Calculated properties

| formula | symmetry | functional | volume [Å^3/atom] |
|---|---|---|---|
| trigonal cesium yttrium molybdenum oxide CsYMo₂O₈ | P3̄m1 | HSE06 | 21.9 |